{"formula": "gaseous AlMe(dmae)", "case": "name: (2-dimethylaminoethoxo)(methyl)aluminium", "xc": "binary-encounter-Bethe (BEB) theory on Hartree-Fock orbitals with an ωB97M-V threshold", "remark": "not checked against measurements", "peak total electron-impact ionization cross section [Å²]": 19.7, "electron energy at the peak of the ionization cross section [eV]": 74}